## MnCoAs(20-21) (P-62m)
r2SCAN results
surface energy per unit area: 1.1 J/m^2

## iron monosilicide (FeSi) (Pm-3m), (221) face, no spin
r2SCAN results
surface energy per unit area: 2.4 J/m^2

## La2Pd3Pb5(041) (Cmc2_1)
r2SCAN results
surface energy per unit area: 0.8 J/m^2

## Pt2MoO7(001) (P-1)
r2SCAN results
surface energy per unit area: 0.9 J/m^2

## tellurium disulfide (TeS2) (P2/c), (011) face
r2SCAN+D4 results
surface energy per unit area: 0.2 J/m^2

## CuNiGeO4(101) (Imma)
r2SCAN+U results
surface energy per unit area: 1.5 J/m^2

## Hf2Ta2HgSi(100) (F222)
r2SCAN results
surface energy per unit area: 2.2 J/m^2

## Co2BeGe (P-6m2), (11-23) surface
r2SCAN results
surface energy per unit area: 1.0 J/m^2

## CuAsTe(011) (Pnma)
r2SCAN results
surface energy per unit area: 0.3 J/m^2

## Rb4KBaMg8Ga8(NO)F48·2H2O (P1), (-111) surface
r2SCAN results
remark: perhaps lowered by a distortion
surface energy per unit area: 0.7 J/m^2

## Co2MnO5(OH) (Pmn2_1), (011) face
r2SCAN+rVV10 results
surface energy per unit area: 1.4 J/m^2

## CsSrBr3 (Pnma), (100) surface
r2SCAN results
surface energy per unit area: 0.2 J/m^2

## Ag4TeO5(101) (I-4m2)
r2SCAN results
surface energy per unit area: 0.6 J/m^2

## ScVO3(01-12) (R-3)
r2SCAN results
surface energy per unit area: 1.3 J/m^2

## Pb3SnTe4(110) (P4/mmm)
r2SCAN+rVV10 results
surface energy per unit area: 0.3 J/m^2

## Sc4PtSi4(20-1) (C2/m)
r2SCAN results
surface energy per unit area: 1.2 J/m^2

## arsenic pentafluoride (AsF5) (R32), (11-20) face
r2SCAN+rVV10 results
surface energy per unit area: 0.1 J/m^2

## Rb3K4Mg8Ga8(NO)F48·H2O(1-10) (P1)
r2SCAN results
remark: may be polar
surface energy per unit area: 0.6 J/m^2

## 6H-SiC (P63mc), (20-23) surface
r2SCAN results
remark: may be polar
surface energy per unit area: 3.6 J/m^2
experiment: SiC (hexagonal, P63mc): mean surface energy 3 J/m²

## NiRuCuZn3(001) (Amm2), no spin
r2SCAN results
surface energy per unit area: 1.7 J/m^2

## Be3Zr2O7 (P-421m), (111) surface
r2SCAN results
surface energy per unit area: 1.4 J/m^2

## Nb3Ni(310) (Pm-3n), no spin
r2SCAN results
surface energy per unit area: 2.6 J/m^2

## CaZn3Fe8O16(10-1) (C2)
r2SCAN+U results
surface energy per unit area: 1.1 J/m^2

## Ni3CdZn4(112) (I-42m), no spin
r2SCAN+rVV10 results
remark: perhaps lowered by a distortion
surface energy per unit area: 0.3 J/m^2

## LiBe4In4Al5Si6N20(100) (Pc)
r2SCAN results
remark: may be polar
surface energy per unit area: 2.2 J/m^2

## BaTcO3 (Pm-3m), (100) surface
r2SCAN results
surface energy per unit area: 1.3 J/m^2

## LiGe(10-11) (R-3m)
r2SCAN results
surface energy per unit area: 0.4 J/m^2

## Ca2Fe3RuSi4(11-1) (P1)
r2SCAN results
surface energy per unit area: 1.4 J/m^2

## Zn2Co3IrS8(10-11) (R-3m), no spin
r2SCAN results
remark: may be polar
surface energy per unit area: 1.2 J/m^2

## Sc3HfH8(111) (Pm-3m)
r2SCAN results
surface energy per unit area: 1.1 J/m^2

## SnNbO3F(001) (Pna2_1)
r2SCAN results
surface energy per unit area: 0.5 J/m^2

## RbLi(NO3)2(111) (P-42_1m)
r2SCAN results
remark: perhaps lowered by a distortion
surface energy per unit area: 0.1 J/m^2